AlP in P4_2/mnm, +1.5% biaxial strain in the (100) plane by GW (G₀W₀@PBE) → calculated smallest direct gap 2.404 eV [measured: unstrained AlP (cubic, F-43m): smallest direct gap 3.6 eV (4.2 K, at Γ point)]
Ca2Nb2O7 in C2/m by HSE06 → calculated band gap 5.7 eV [measured: Ca2Nb2O7 (phase not stated): band gap 4.3 eV (powder)]
MgLu2Al7 in P-4m2 by PBEsol (remark: without LO-TO splitting) → highest zone-center phonon frequency 434 cm⁻¹
Sr5EuMg2Ag4 in I4/mmm by SevenNet-l3i5 (machine-learned potential) → bulk modulus 24 GPa
Au4Zn2Al in I4/mmm by r2SCAN → lattice constant a 6.005 Å, lattice constant c 6.620 Å, density 13.16 g/cm³, mean distance to the nearest neighbour 2.692 Å
Na2Al2SSe3 in C2 by PET-OMAD-S (machine-learned potential) → bulk modulus 30 GPa
Sr6S5Se in C2/m, +0.75% biaxial strain in the (001) plane by PBEsol → lowest optical phonon at the zone centre (negative if imaginary) 95.27 cm⁻¹
AgHg2BSe4 in I-4, +1.6% biaxial strain in the (001) plane by MACE-MPA-0 (machine-learned potential) (remark: without LO-TO splitting) → highest zone-center phonon frequency 467 cm⁻¹
La2Pt4ZnAg3 in C222 by PBEsol (remark: without LO-TO splitting) → highest zone-center phonon frequency 191 cm⁻¹
Ba2CuZnSn2 in P-6m2 by optB88-vdW → density of states within about 0.2 eV of the Fermi level 0.595 states/eV per atom
fluorite-type CoSi2 in Fm-3m, +1% biaxial strain in the (001) plane by HSE06 → density of states within about 0.2 eV of the Fermi level 0.260 states/eV per atom, mean Fermi velocity 9.730 10⁵ m/s, energy relative to the unstrained cell 1.650 meV/atom, mean in-plane stress, positive in tension 2.272 GPa
Hf3PtSe8 in P-3m1 by r2SCAN+D3(BJ) (remark: without LO-TO splitting) → highest zone-center phonon frequency 235 cm⁻¹